amorphous InGaZnO4 (cooled at 3 K/ps), O atom (neighbours Ga at 1.85 Å (which has 4 O), In at 2.06 Å (5 O), In at 2.26 Å (5 O); 3.21 Å from the defect) at an O vacancy (charge 0; the missing O was bonded to 3 In and 1 Zn; nearest metals Zn at 1.7 Å, In at 1.8 Å, In at 2.6 Å, In at 3.1 Å and In at 3.3 Å) by LAK on r2SCAN geometries (remark: such values missed their lab check; a learned potential made the glass) -> ¹⁷O QCC (C_Q) 4.71 MHz, asymmetry parameter of the nuclear quadrupole interaction 0.28